Calculated properties

otherwise clean Si(001)-2×1, strained by −3.0% in its plane, reaction H* + H* → H2(g) (recombinative desorption) at neighbouring atoms of two dimers in one row (Si-H and Si-H), 2.22 nm² cell
functional: transition-state theory on r2SCAN+rVV10
remark: this method missed its lab check on barriers; a state with two lone dangling bonds may have a lower, spin-polarized form
log10(k/s⁻¹) at 400 °C: -1.4
log10(k/s⁻¹) at 600 °C: 2.0
log10(k/s⁻¹) at 800 °C: 4.1
log10(k/s⁻¹) at 1000 °C: 5.6

low-cristobalite SiO2(101) with 4.9 single silanol groups per square nanometre, reaction O-H* + Sb(OEt)3 → O-Sb(OEt)2* + EtOH (first ligand exchange), 1.63 nm² surface cell
functional: transition-state theory on rev-vdW-DF2//r2SCAN+rVV10
remark: r2SCAN+rVV10 missed its lab check on barriers; a lower path may exist
log10 k (s⁻¹) for barrier crossing from the adsorbed state, 100 °C: 6.5
log10 k (s⁻¹) for barrier crossing from the adsorbed state, 200 °C: 7.7
log10 k (s⁻¹) for barrier crossing from the adsorbed state, 300 °C: 8.6
log10 k (s⁻¹) for barrier crossing from the adsorbed state, 400 °C: 9.2

chlorine-passivated Si0.5Ge0.5(100)-2×1 surface with a single Cl bonded to every dimer atom, etch step (*Ge)SiCl3 → *GeCl + SiCl2(g) (SiCl2 leaving; once the site has reacted with 2 Cl2), at the Si that starts bonded to Cl at 2.07, Cl at 2.07, Cl at 2.08, Cl at 2.69 and Ge at 2.55 Å, whose 2.07 Å bond breaks, whose 2.55 Å bond breaks, 1.22 nm² cell
functional: transition-state theory on r2SCAN+rVV10
remark: this method missed its lab check on barriers; includes the strain of a crowded layer; one random arrangement of the alloy
log10 of the barrier-crossing rate constant in s⁻¹ at 25 °C: -6.2
log10 of the barrier-crossing rate constant in s⁻¹ at 250 °C: 2.2
log10 of the barrier-crossing rate constant in s⁻¹ at 600 °C: 6.7